First-principles data

Compound  Space group  Case  Functional  Remark  Result
surface-bound SiH on the (10-15) facet of ruthenium  -  lateral cell area: 1.35 nm²  rev-vdW-DF2  at best metastable in rev-vdW-DF2  work function (3.0 per nm²) 4.94 eV; mean Bader charge per adsorbate (3.0 per nm²) 0.34 e; work function (14.8 per nm²) 4.41 eV; mean Bader charge per adsorbate (14.8 per nm²) 0.43 e
gaseous HfF3(OH)⁻  -  doublet, anion of: trifluoro(hydroxo)hafnium  ωB97X-D3(BJ)  -  largest F-Hf-O angle 134 degrees
PtSi  Pnma  randomly placed Pt vacancies, 3.0 per 100 lattice sites, or 6% of the Pt sites  PBEsol  the perfect host distorts too  shortest distance from Pt to the nearest Pt 2.79 Å; shortest distance from Pt to the nearest Si 2.35 Å; shortest distance from Si to the nearest Si 2.42 Å
gas-phase reaction LaCl2(NHMe) → LaCl2 + NHMe  -  -  a collision-limit estimate on CCSD(T)//PBE0-D3(BJ)  not checked against measurements  log10 of an upper bound on the high-pressure rate constant in s⁻¹ (200 °C) -24.1; log10 of an upper bound on the high-pressure rate constant in s⁻¹ (300 °C) -16.7; log10 of an upper bound on the high-pressure rate constant in s⁻¹ (400 °C) -11.5
single Ti atom on freestanding monolayer 1H-WS2 with one W and three adjacent S atoms removed from the upper face  -  -  r2SCAN+rVV10  not checked against measurements; leaving the opening costs more  barrier to pass through the sheet from where it lands (from above) 0.03 eV; barrier to pass through the sheet from where it lands (from below) 0.08 eV; barrier to pass through the sheet from its deepest site 0.12 eV
wurtzite-structure AlN with 16.7% of its cation sites occupied by Lu  -  0 GPa, one Al40Lu8N48 quasirandom supercell, lowest of the unconstrained ferroelectric switching paths found, 48 formula units  PBEsol  not checked against measurements  switching barrier 73.8 meV per formula unit
monoclinic ZrO2  P21/c  Cl on O's site next to a vacancy of Zr, in its lowest form at each charge  r²SCAN  not checked against measurements  relaxation volume (charge -3, Fermi level at the valence band top) 9.9 Å³; relaxation volume (charge -3, Fermi level at the conduction band bottom) 9.6 Å³; slope of the formation energy with tensile biaxial strain in the (001) plane (charge -3, Fermi level at the valence band top) -200 meV/%; slope of the formation energy with tensile strain under uniaxial stress along [100] (charge -3, Fermi level at the valence band top) -138 meV/%
fragmentation of PtCl into platinum and chlorine atoms in the vapor phase  -  -  CCSD(T)//ωB97X-D3(BJ)  not checked against measurements; a ground state's spin is unsure  bond dissociation energy at 0 K 3.25 eV
F on O's site in amorphous In-Ga-Zn oxide (In:Ga:Zn = 3:2:1)  -  at an O site originally bonded to Ga at 1.85 Å, Ga at 1.88 Å, In at 2.20 Å, Fermi level at the conduction band minimum, against ½F2 and ½O2  HSE06 (relaxed in HSE06)  a learned potential made the glass; not checked against measurements; one site in one model  formation energy (charge +1) -0.68 eV; formation energy (charge -1) 1.45 eV
β-Si3N4(0001) with surface group densities of 6.0 nm⁻² (OH) and 6.0 nm⁻² (NH)  -  reaction O-H* + HfCp(NMe2)3 → O-Hf(NMe2)3* + CpH (HfCp(NMe2)3 = (cyclopentadienyl)tris(dimethylamido)hafnium), slab cell with a surface area of 1.50 nm²  r2SCAN+rVV10  not checked against measurements; the gaseous product is hardly bound there; the slab has a lower form  reaction energy (from the separated reactants to the adsorbed products) -0.21 eV
perovskite SrTiO3 with 1 Ti replaced by Hf in a supercell of 4 formula units  -  +1% biaxially strained (001) layer, P1 symmetry, pseudocubic setting with a ≤ b, single domain, fixed cell at 0 K  LDA  the same calculation in r2SCAN+rVV10 missed its lab check; for one orientation of the dopants; the cell is polar, so this may be a frozen ferroelectric's response; omits the quantum motion that keeps real SrTiO3 non-polar  lowest principal static permittivity 64.7; middle principal static permittivity 68.7; highest principal static permittivity 80.7
the reaction AlH(Cp)* → AlH* + (Cp)* on Al-terminated γ-TiAl(110)  -  -  RPBE//rev-vdW-DF2  -  activation barrier from the adsorbed reactant 0.56 eV
polar orthorhombic (Pca21) Hf0.5Zr0.5O2 with Ti on 12.5% of the cation sites  -  no applied stress, one SQS realization with cell contents Hf14Zr14Ti4O64  LDA  not checked against measurements  lattice constant a 5.171 Å; lattice constant b 4.953 Å; lattice constant c 4.983 Å
gaseous [V(iPr)4]2  -  -  ωB97M(2)//PBE0-D3(BJ)  a ground state's spin is unsure  energy of the triplet relative to the singlet 0.0 kJ/mol
amorphous In-Ga-Zn oxide (In:Ga:Zn = 1:3:6)  -  O atom (neighbours Zn at 1.97 Å (which has 4 O), Zn at 2.00 Å (4 O), In at 2.03 Å (5 O); 2.81 Å from the defect) at an O vacancy (charge 0; the missing O was bonded to 1 In, 2 Ga and 1 Zn; nearest metals Ga at 1.6 Å, Ga at 1.7 Å, Zn at 1.8 Å, In at 2.8 Å and Ga at 3.2 Å)  HSE06 on r2SCAN geometries  such values missed their lab check; a learned potential made the glass  quadrupole coupling C_Q of ¹⁷O 5.54 MHz; field-gradient asymmetry η 0.33
O-adsorbed RuAl(110) (θ = 12.0 O/nm², initially adsorbate-free surface)  -  reaction H2O(g) → O(surface) + H2(g), A = 1.00 nm² per surface cell  r2SCAN+rVV10  this method missed its lab check; a rebuilt layer, which a real surface needn't reach; r2SCAN+rVV10's magnetism here may be an artefact; this coverage is unstable against its neighbours, or a lower structure was missed  mean reaction energy (from zero up to this coverage) -1.21 eV
amorphous oxide of tin and zinc, metal atomic ratio 1:1  -  -  r²SCAN  a learned potential made the glass; not checked against measurements  share of Sn atoms with coordination number 5 23 %; share of Sn atoms with coordination number 6 75 %; share of Sn atoms with coordination number 7 2 %
zinc-blende BN  -  Cr incorporated on the B sublattice (CrB)  DD-RSH-CAM  this charge state isn't settled  distance from the Cr atom to its nearest neighbour, N (charge -2) 1.87 Å; displacement of the Cr atom from the lattice site (charge -2) 0.00 Å
Si-Si bond-breaking attack of HF2⁻(aq) on the Si(SiH3)2(OH)-SiH3 cluster model of silicon  -  1 further explicit water, etchant at 1 mol/L, associative path  DLPNO-CCSD(T)/CBS//B3LYP-D4 plus ωB97M-V/SMD solvation  this method missed its lab check; with so few waters the separated reactants lie too high, so the etchant seems too reactive  Gibbs energy of the reactant complex relative to the separated reactants (25 °C) 16.8 kJ/mol; Gibbs energy of the first transition state relative to the separated reactants (Si-F forms, 25 °C) 59.0 kJ/mol; Gibbs energy of the first intermediate relative to the separated reactants (adduct, 25 °C) 40.1 kJ/mol; Gibbs energy of the second intermediate relative to the separated reactants (with the bond broken and a new group on the center, 25 °C) 66.0 kJ/mol; Gibbs energy of the product complex relative to the separated reactants (25 °C) -89.5 kJ/mol
a shorted capacitor of tetragonal (P4mm) PbTiO3 (001) between Pt(001) electrodes  -  17 cation planes thick, ending in TiO2, fcc Pt strained to fit the film, abrupt single-domain model, with Hf in place of all the outermost cations at its top interface, polarized toward the top interface, planes counted from the interface that the polarization points away from  r2SCAN+rVV10  not checked against measurements  density of states at the Fermi level in cation plane 1 0.038 per eV per cation; density of states at the Fermi level in cation plane 2 0.0031 per eV per cation; density of states at the Fermi level in cation plane 3 0.00070 per eV per cation; density of states at the Fermi level in cation plane 4 6e-05 per eV per cation; density of states at the Fermi level in cation plane 5 1.8e-05 per eV per cation; density of states at the Fermi level in cation plane 6 3.7e-06 per eV per cation
wurtzite AlN with Li on 4.17% of the cation sites and P on 4.17% of the cation sites  -  stress-free, one quasi-random Al44Li2P2N48 cell, single domain  LDA  not checked against measurements  piezoelectric constant e33 1.67 C/m²; piezoelectric constant e31 -0.67 C/m²; piezoelectric constant e15 -0.35 C/m²; piezoelectric constant e31,f of a clamped film -1.19 C/m²
(10-10) surface of fluorinated wurtzite-type ZnO, 11.9 F atoms/nm²  -  ligand transfer F* + In(CH3)3 → CH3* + InF(CH3)2, which hands CH3 to a top Zn atom (originally bonded to 4 F and 1 O), A = 1.34 nm² per surface cell  r2SCAN+rVV10  the surface is metastable, as it has a lower form  Bader charge of the reacting F atom at the transition state -0.78 e; Bader charge of the reacting In atom at the transition state 1.32 e; Bader charge of the reacting C atom at the transition state -0.43 e
gas-phase dissociative ionization e⁻ + SiH3(NEt2) → SiH3 + NEt2⁺ (rearranged) + 2 e⁻  -  -  CCSD(T)//ωB97X-D3(BJ)  not checked against measurements  thermochemical threshold energy at 0 K 8.90 eV
gas-phase dissociative ionization e⁻ + AuMe3 → AuMe2 + CH3⁺ + 2 e⁻  -  -  B2GP-PLYP-D3(BJ)//ωB97X-D3(BJ)  not checked against measurements  thermochemical threshold energy at 0 K 11.48 eV
lone Ti adatom on free-standing Cairo-pentagonal monolayer PdS2  -  -  r2SCAN+rVV10  -  most stable charge with Fermi level in mid gap 0.00 e
the reaction Ru(EtCp)* + H* → Ru* + EtCpH* on Ru/Si-terminated CsCl-type RuSi(110)  -  EtCpH: 1-ethylcyclopentadiene  optB88-vdW//rev-vdW-DF2  this method puts whole depositions too far uphill  reaction energy (each species adsorbed separately) 1.49 eV
the gas-phase dissociation YF3 → YF2 + F  -  -  r2SCAN-D4//ωB97X-D3(BJ)  not checked against measurements  bond dissociation energy at 0 K 6.64 eV
bare Ir(111)  -  surface Ir atom (bonded to 9 Ir, and to S of the adsorbate; 0.1 Å above the adsorbate-free surface's top heavy atom) beside intact adsorbed H2S, coverage 0.98 per nm²  r2SCAN ΔSCF on r2SCAN+rVV10 geometries  at best metastable, as a reacted form is lower  core-level Ir 4f7/2 binding energy (from the Fermi level, calibrated to one measured line) 60.69 eV; core-level Ir 4f7/2 binding-energy shift (relative to the substrate's own line) -0.12 eV; initial-state part of the Ir 4f7/2 shift (relative to the substrate's own line) -0.28 eV; final-state (screening) part of the Ir 4f7/2 shift (relative to the substrate's own line) 0.16 eV
cubic Rh  #225  O_{i} diffusion  r²SCAN  this method missed its lab check on diffusivities  migration barrier for diffusion in three dimensions (without zero-point energy) 1.53 eV; migration barrier for diffusion in three dimensions (with zero-point energy) 1.50 eV
amorphous InGaZnO4  -  O atom (bonded to 1 In and 3 Ga; 3.15 Å from the defect) at an O vacancy holding one H (charge +1; as H on metal; the missing O was bonded to 2 In, 1 Ga and 1 Zn; nearest metals In at 2.0 Å, Zn at 2.1 Å, Ga at 2.2 Å, In at 2.8 Å and Zn at 3.2 Å)  LAK on r2SCAN geometries  such values missed their lab check; a learned potential made the glass  quadrupole coupling C_Q of ¹⁷O -2.65 MHz
non-crystalline In–Ga–Zn oxide with [In]:[Ga]:[Zn] = 2:3:1  -  O atom (bonded to 3 Ga; 3.44 Å from the defect) at interstitial H (charge -1; as a hydroxyl; nearest metals Zn at 2.5 Å, Ga at 2.5 Å, Ga at 2.6 Å, Ga at 2.8 Å and Ga at 3.2 Å)  HSE06 on r2SCAN geometries  such values missed their lab check; a learned potential made the glass; metals trap two of the electrons, and in HSE06 such forms are almost never as stable as charge +1  quadrupole coupling C_Q of ¹⁷O 6.46 MHz
shorted FeCAP made of (001)-oriented Pca21 Hf0.5Zr0.5O2 and Mo(110) electrodes  -  8 cation planes thick, ordered alloy, bcc Mo strained to fit the film, abrupt single-domain model, polarization counted from cubic fluorite, polarized from bottom to top, with one O vacancy in the outermost layer at the top interface, one per 79 Å², neutral cell, planes counted from the interface that the polarization points away from  r2SCAN+rVV10  not checked against measurements  defect-induced band shift relative to the Fermi level in cation plane 7 0.06 eV; defect-induced band shift relative to the Fermi level in cation plane 8 0.09 eV